Calculated properties

the reaction CH3C(C)CHC(CH)CH3* → CH3C(C)CHC(C)CH3* + H* on Ru(0001) by RPBE//rev-vdW-DF2 => E_TS − E_IS, with the adsorbed reactant as initial state 0.17 eV